Computed values

## AuIn2 (Fm-3m)
vdW-DF-cx results
energy of formation: -0.21 eV per atom
experimental value: formation enthalpy = -18 kcal/mol (298.15 K)

## K2PdSe10 (Pbam)
optB86b-vdW results
lattice constant a: 8.254 Å
lattice constant b: 16.359 Å
lattice constant c: 11.003 Å

## GaKSe4Sn (I222)
AM05 results
energy of formation: -0.70 eV per atom

## rutile SnO2 (P42/mnm)
r²SCANh results
static permittivity: 10.7
experimental value: static permittivity = 14 (cassiterite, natural mineral, dielectric-liquid separation method)

## B6K (Pm-3m)
r²SCAN+D3 results
volume: 10.6 Å³ per atom

## spinel Co3O4
r²SCAN+U results
elastic constant C33: 302 GPa
elastic constant C44: 114 GPa
elastic constant C66: 114 GPa

## GaNTi2 MAX phase
OFR2 results
energy of formation: -1.32 eV per atom

## chalcopyrite CuSe2Tl
r²SCANh results
lattice constant a: 5.864 Å
lattice constant c: 11.842 Å
experimental value: a = 5.844, c = 11.65 Å (chalcopyrite, 298 K, low-temperature form)